Calculated properties

1. wurtzite AlP(10$\bar{1}$0), 10.0 Å thick: BLYP electron affinity (EA) 3.51 eV
2. PtPdSi$_2$ (Pmc2$_1$), Zn$_{\mathrm{Pt}}$, x_Zn = 25%: PBEsol+SOC D(E) averaged from about 0.4 eV below to about 0.4 eV above E$_F$ 0.296 states/eV per atom
3. AuAg$_3$ (Cmmm): DFT-LDA (remark: doubtful) D(E) averaged from about 0.4 eV below to about 0.4 eV above E$_F$ 0.253 states/eV per atom
4. In$_3$Ga$_2$(1 0 0) (I4/mmm), 3.4 Å thick: GGA-PBE mean distance to the closest neighbouring atom 3.047 Å, extent of the slab's atomic coordinates along the surface normal 3.020 Å, minimum distance between any two atoms 2.961 Å